Simulation summary

- a C dangling bond (backed by three Si) with added NH2 near the interface of SiO2 on the polar faces of 4H-SiC, 1.0 Å into the 4H-SiC from interface 2, the C face, (000-1), of 4H-SiC against SiO2: DFT-HSE06 (remark: one site in one model; a lower structure may be missing; its depth differs with its charge; this method missed its lab check) trap energy E_T − E_V for the +1/0 transition, with E_V of 4H-SiC 0.60 eV
- interstitial hydrogen close to the interface of Al2O3 with the (0001) face of 4H-SiC, 0.4 Å past interface 2 into amorphous Al2O3 on the 4H-SiC(000-1) C face, bonds to 1 C when charged +1, to 1 C when charged -1: HISS (remark: one site in one model; includes a wider rearrangement of the stack; the same calculation in HSE06 missed its lab check) trap energy E_T − E_V for the +1/-1 transition, with E_V of 4H-SiC 0.85 eV